First-principles data

| Compound | Symmetry | Functional | Result |
|---|---|---|---|
| Zr₂VSe₆ | C2/m | DFT (LDA) | N(E) within ~0.4 eV of EF 0.523 states/eV per atom; spin polarization near the Fermi level 54.57 %; highest spin magnetic moment among all atomic sites 1.057 Bohr magnetons |
| Sr₂AuAg₃Al₄ | P4̄m2 | r²SCAN+SOC | N(E) within ~0.4 eV of EF 0.457 states/eV per atom |